Simulation summary

compound  space group  theory  mean atomic volume [Å³/atom]
Si2C  P2/m  DFT (PBEsol)  12.7
cubic CuHfInPt  F4̄3m  PET-OMat-S (machine-learned potential)  17.3
tetragonal P₄SY₅  I4/m  DFT (PBEsol)  21.7
ScAsO3  R3m  rSCAN  14.4